Simulation summary

rev-vdW-DF2 run on cyclo[CH(SiCl3)CHCHCHCH]* + * → cyclo[CH(SiCl2)CHCHCHCH]* + Cl* on Ti5Si3(0001) (Si/Ti-terminated) (remark: the program warned about an electronic state) finished: Si–Cl distance in the transition state, breaking bond = 2.33 Å, TS imaginary mode frequency with a frozen slab (absolute value) = 75 cm⁻¹, net QTAIM charge on the adsorbate in the transition state = -1.29 e, zero-point energy correction to the forward activation energy = -0.05 eV
rev-vdW-DF2 run on SiH3Cl* scission to SiH3* + Cl* on Si-terminated CoSi2 (111) precovered by 9.9 Cl nm⁻², lateral cell area: 1.12 nm² (remark: the layer has a lower arrangement that the search missed; the saddle has no imaginary mode on a rigid slab; the layer rearranges into a higher form than its reference, and a lower one may exist; may include a further rebuilding of the surface; DFT didn't follow the whole path) finished: Si–Cl distance in the transition state, breaking bond = 3.08 Å, net QTAIM charge on the adsorbate in the transition state = -0.54 e, zero-point energy correction to the forward activation energy = 0.04 eV
rev-vdW-DF2 run on dissociation of adsorbed SiH3Cl into adsorbed SiH3 and Cl on the F-covered, Si-terminated NbSi2(10-12) surface (16.3 F nm⁻²), lateral cell area: 1.53 nm² (remark: the layer has a lower arrangement that the search missed; the barrier may be too high, as the path starts above the reactants' lowest state; the saddle has no imaginary mode on a rigid slab; the surface itself rearranges; the layer rearranges into a higher form than its reference, and a lower one may exist; may include a further rebuilding of the surface) finished: Si–Cl distance in the transition state, breaking bond = 2.72 Å, net QTAIM charge on the adsorbate in the transition state = -0.30 e, zero-point energy correction to the forward activation energy = 0.03 eV